DFT-r2SCAN predicts that an O atom (bonded to 3 Ga; 3.32 Å from the defect) at an O vacancy (charge 0; the missing O was bonded to 3 Ga; nearest metals Ga at 1.5 Å, Ga at 1.7 Å, Ga at 2.4 Å, Ga at 3.1 Å and Ga at 3.4 Å) in a-Ga-Zn-O (cation ratio Ga:Zn = 5:1) (remark: not checked against measurements; a learned potential made the glass; with the core hole its sign may differ) has an initial-state O 1s binding-energy shift (relative to its element's mean in the defect-free film) of 0.33 eV and an initial-state O 1s binding-energy shift (relative to the same atom without the defect) of -0.26 eV. r2SCAN+rVV10 on rescaled rev-vdW-DF2 geometries gives a single Cu dopant replacing a host atom 4.5 Å under the Ti(0001) surface (remark: the same calculation in rev-vdW-DF2 missed its lab check on pure metals; magnetic, but relaxed without spin) a substitution energy (Cu taken from solid Cu, Ti returned to solid Ti) of 0.16 eV. rev-vdW-DF2 predicts that the band of the O-H stretch of weakly hydrogen-bonded OH bonded to two Zn (one mode per cell) at the reacting site before the step O-H* + O-MoO2Cl* → (O)2MoO2* + HCl (earlier: MoO2Cl2 binds at O-H and loses Cl as HCl) on amorphous InGaZnO₄ surface carrying 6.9 × 10¹⁴ OH/cm² (A_cell = 1.2 nm²) (remark: one small patch, and a learned potential made the glass) has a mean length of the stretching bonds of 0.976 Å. HSE06 ΔSCF on r2SCAN geometries gives Sc at the Si position in 4H-silicon carbide (4H polytype, charge -1, on the Si site with 4 C at 1.88 to 1.89 Å, atom: Si with 4 C at 1.82 to 1.90 Å, 3.1 Å from the defect) (remark: such values missed their lab check; the frozen core may make Si's shifts 10 to 20% too large) a core-level Si 2p binding-energy shift (relative to the same site in the perfect crystal) of -0.50 eV and a core-level Si 2p binding-energy shift (relative to the mean over Si's sites in the perfect crystal) of -0.52 eV. r2SCAN on HSE06 geometries gives Ti at the Hf position in hafnium silicate (space group I4₁/amd) (defect charge +1, electron spin 1/2, point symmetry ~C1) a net spin on all the Hf atoms of -0.02 electrons, a net spin on all the O atoms of 1.04 electrons, a net spin on all the Si atoms of -0.01 electrons and a net spin on all the Ti atoms of -0.01 electrons. DFT (LDA) gives t-phase Hf₀.₅Zr₀.₅O₂ (space group P42/nmc) with 3.12 cation% Ba and 6.25 cation% Ta (zero pressure, one Zr₁₅Hf₁₄Ta₂BaO₆₄ SQS) (remark: the same calculation in r2SCAN+rVV10 missed its lab check; the tetragonal cell is distorted, and is tetragonal only on average) a mean static permittivity (at fixed strain) of 38.0, a lowest principal static permittivity (at fixed strain) of 25.8, a middle principal static permittivity (at fixed strain) of 35.6 and a highest principal static permittivity (at fixed strain) of 52.7. optB88-vdW//rev-vdW-DF2 gives CH₃CHCHC(CH₃)O on the (101) face of Al/Cu-terminated θ-CuAl₂ (remark: the same calculation in rev-vdW-DF2 missed its lab check on binding energies) a harmonic free energy of adsorption at 10 Pa (200 °C) of -0.41 eV, a harmonic free energy of adsorption at 10 Pa (300 °C) of -0.12 eV and a harmonic free energy of adsorption at 10 Pa (400 °C) of 0.17 eV. PBE0-D3(BJ)/SMD//B3LYP-D4 gives the aqueous cleavage of the Ga-O bond of Ga(OH)2(H2O)-OSn(OH)3 (a cluster model of an oxide of In, Ga, Zn or Sn, such as IGZO or ITO) by HF2⁻ (3 further explicit waters, etchant at 1 mol/L, a path on which the metal first binds the new group) (remark: this method missed its lab check; the change with temperature is unreliable; the metal has fewer neighbors than in many solids, so may react far more easily than its film; the metal may hold too few waters; ωB97M-V's barriers on metals are below measured ones; forms with a further bridge, which can be much lower, were left out) a log10 of the Eyring rate per bond in s⁻¹ (80 °C, 1 mol/L of etchant) of 8.8. RPBE on r2SCAN geometries gives dissolved Y in Al3Sc (space group Pm-3m) (rich limits set by the pure elements or spontaneous vacancies, ignoring other compounds) (remark: the same calculation in r2SCAN missed its lab check; this route is in doubt) an equilibrium activation energy of diffusion by Al vacancies, from its most stable site (Al-rich) of 5.35 eV and an equilibrium activation energy of diffusion by Al vacancies, from its most stable site (Sc-rich) of 2.44 eV. rev-vdW-DF2 predicts that a single Sc dopant replacing a host atom 3.8 Å under the Ir(100) surface (remark: the real surface reconstructs, unlike this one) has a height of Sc above the clean surface's top atoms of -3.77 Å, a displacement of Sc from the lattice site of 0.00 Å, a distance from Sc to the nearest Ir of 2.74 Å, a Bader charge of Sc of 1.46 e and a largest displacement of a host atom of 0.06 Å. HSE06 on r2SCAN geometries predicts that an In atom (bonded to 6 O; 3.34 Å from the defect) at an O vacancy (charge 0; the missing O was bonded to 4 In; nearest metals In at 2.0 Å, In at 2.0 Å, In at 2.5 Å, In at 2.6 Å and In at 3.3 Å) in amorphous In-Zn oxide (In:Zn = 2:1) (remark: such values missed their lab check, which had only other elements; a learned potential made the glass; it may ionize in a larger cell; includes a lasting rearrangement of the glass) has a quadrupole coupling C_Q of ¹¹⁵In of 212 MHz. rev-vdW-DF2 on r2SCAN+rVV10 geometries gives one H2 molecule in amorphous phase of Hf₂Si₂O₅N₂ (bottleneck of one cell, d(center–nearest atom) = 1.77 Å in the unperturbed host, guest–host d_min = 1.83 Å for H···O) (remark: not checked against measurements; a learned potential made the glass; bonds of the glass change; what the saddle joins is unconfirmed; the barrier is only a lower bound for its path) a barrier to permeation (highest point of the easiest path through the glass, relative to the free gas) of 1.56 eV and a barrier to diffusion (highest point of the easiest path through the glass, relative to the lowest site) of 1.49 eV. r2SCAN+rVV10 predicts that Ru(EtCp)2 adsorbed on hydroxylated monoclinic HfO2(001), with 7.6 bridging OH per nm² (molecular adsorption, coverage 0.95 nm⁻²) has a shortest nonbonded distance from adsorbate Ru to surface H of 2.58 Å and a largest change in Ru-C bond length on adsorption of 0.026 Å. LC-ωPBE-D3(BJ)/SMD//B3LYP-D4 predicts that the combined attack of HF and H₃O⁺ on a GeH₂(OH)-SiH₃ cluster representing SiGe with Ge–Si bond rupture in aqueous medium (microsolvated by 3 additional H2O, c(preassociated etchant) = 1 mol/L, direct path without an adduct) (remark: this method missed its lab check; ωB97M-V's barriers for Ge and SiGe are far above those from measured etch rates) has a Gibbs energy barrier at 25 °C (largest rise from the reactants or any minimum reached first) of 181.1 kJ/mol and a log10 of the Eyring rate per bond in s⁻¹ (25 °C, 1 mol/L of preassociated etchant) of -18.9. DFT-r2SCAN predicts that an O atom (bonded to 1 In and 2 Ga at 1.80 to 2.05 Å) in a-In-Ga-O (cation ratio In:Ga = 1:2) (quenched structure 8, no defects) (remark: such values missed their lab check; a learned potential made the glass) has a quadrupole coupling C_Q of ¹⁷O of 5.47 MHz and a field-gradient asymmetry η of 0.56. LAK with a full core hole on r2SCAN geometries predicts that an O atom (neighbours Ga at 1.85 Å (which has 4 O), Zn at 1.92 Å (4 O), In at 2.06 Å (4 O); 3.03 Å from the defect) at an O vacancy (charge 0; the missing O was bonded to 1 In, 1 Ga and 1 Zn; nearest metals Ga at 1.7 Å, Zn at 1.7 Å, In at 2.9 Å, Ga at 3.1 Å and Ga at 3.2 Å) in a-In–Ga–Zn–O with cation ratio In:Ga:Zn = 1:2:1 (broadened by 1 eV, energy scale aligned to the experimental peak of ZnO) (remark: such values missed their lab check; a learned potential made the glass; includes a lasting rearrangement of the glass) has an onset of the O K-edge absorption (where the cross-section reaches 0.25 Mb) of 531.72 eV, a centroid of the O K-edge absorption (over 528 to 548 eV) of 538.42 eV, a peak energy of the O K-edge absorption (1st of 4 peaks) of 534.6 eV, a peak energy of the O K-edge absorption (2nd of 4 peaks) of 536.9 eV, a peak energy of the O K-edge absorption (3rd of 4 peaks) of 539.2 eV and a peak energy of the O K-edge absorption (4th of 4 peaks) of 544.9 eV.